According to PBEsol ΔSCF on r²SCAN+rVV10 geometries, a surface Ti atom (bonded to 5 O, and to F of the adsorbate; 0.7 Å below the adsorbate-free surface's top heavy atom; one of 2 alike) beside intact adsorbed MoF6 on pristine anatase TiO2(101) (areal coverage of 0.86 per square nanometer) (remark: its lab check passed, but had no case like this; its calibration, in a metal, may not carry over; at best metastable, as a reacted form is lower; less sure for a transition metal in a compound) has a core-level Ti 2p3/2 binding energy (from the vacuum level of the adsorbate-free surface, calibrated to one measured line) of 462.99 eV. According to RPBE ΔSCF on r²SCAN+rVV10 geometries, a surface Ti atom (bonded to 5 N, and to C of the adsorbate; 0.1 Å above the adsorbate-free surface's top heavy atom; one of 2 alike) beside the adsorbed product of the step InMe2* → InMe* + Me* (earlier: InMe3 dissociates at its bond to Me) on bare TiN(100) (coverage 0.86 per nm²) (remark: its lab check passed, but had no case like this; the program warned about the relaxation's electronic state; its calibration, in a metal, may not carry over; the product may have lower forms) has a core-level Ti 2p3/2 binding energy (from the Fermi level, calibrated to one measured line) of 455.08 eV. At the PBEsol ΔSCF on r²SCAN+rVV10 geometries level, a surface Ti atom (bonded to 7 Si, and to N of the adsorbate; 0.2 Å above the adsorbate-free surface's top heavy atom) beside reacted HfCp(NMe2)3 (split into C6H18HfN3 (on Si and Ti) and C5H5 (on Ti)) on clean C54-TiSi2(001) (areal coverage of 0.64 per square nanometer) (remark: its lab check passed, but had no case like this; the thin slab distorts; the surface is metastable, as it has a lower form; its calibration, in a metal, may not carry over; other products may be lower) shows a core-level Ti 2p3/2 binding energy (from the Fermi level, calibrated to one measured line) of 454.00 eV.